Ba3SrSc2Os2O12 (space group Pn-3m); r²SCAN; density: 7.21 g/cm³; energy above competing phases: 4 meV/atom; cohesive energy: 6.10 eV/atom